Calculated properties

With vdW-DF2, we obtain for a K₂CdGeO₄(100) slab (I4̄) (5.9 Å slab) an ionization energy of 4.74 eV. With LDA, we obtain for a sheet of ZrSnSe4 an ionization energy of 6.21 eV. Calculations on the neutral N vacancy (site 1 of 8) in Y₄Sc₃InN₈ (R3m) (48-site supercell) with GGA-PBEsol yield a computed gap between filled and empty levels of 0.000 eV. With PBEsol0, we obtain for As at the S position in Be₂SSe (P4̄m2) (25% As substitution) (remark: doubtful: the moment doesn't fit the electron count, so bands are partly filled on this k-mesh) a computed widest gap near the Fermi level of 1.566 eV, a computed gap between filled and empty levels of 0.000 eV, a net spin moment of the cell of 0.750 μB and a largest spin moment on one atom of 0.207 μB. With r²SCAN, we obtain for RuPt3Cu2Al2 (Fmmm) a density of states within about 0.4 eV of the Fermi level of 0.451 states/eV per atom. With GGA-PBEsol, we obtain for InAg₆Ga (P4/mmm) a density of states within about 0.4 eV of the Fermi level of 0.303 states/eV per atom. With r²SCAN, we obtain for O at the N position (next to 3 Hf and 3 V) in Hf₂TiVN₄ (R3̄m) (25% O substitution) (remark: doubtful: the run may have ended in a false, metastable or unconverged electronic or spin state) a density of states within about 0.4 eV of the Fermi level of 0.504 states/eV per atom, a net spin moment of the cell of 0.001 μB and a largest spin moment on one atom of 0.000 μB. With N12, we obtain for a neutral Pt-on-Ge antisite (site 1 of 3) in Ti₄Pt₄Ge₃Si (Cm) (36-site supercell) (remark: doubtful: the moment doesn't fit the electron count, so bands are partly filled on this k-mesh) a net spin moment of the cell of 1.014 μB and a largest spin moment on one atom of 0.116 μB. With r²SCAN, we obtain for Ca2CuN2 (I4/mmm) a lattice constant a of 3.531 Å and a lattice constant c of 12.29 Å. Calculations on the neutral O vacancy (site 4 of 4) in Ag₃As₂O₈ (P1̄) (26-site supercell) with PBEsol+D3(BJ) yield a density of states within about 0.4 eV of the Fermi level of 0.322 states/eV per atom. Calculations on Mg₃Ru₃Ga₂B (P31m) with r²SCAN yield a density of states within about 0.4 eV of the Fermi level of 0.508 states/eV per atom. Calculations on Ge at the Si position in HfNi₂Si₂ (I4/mmm) (substituted fraction x = 1/18) with rev-vdW-DF2 yield a density of states within about 0.4 eV of the Fermi level of 0.537 states/eV per atom.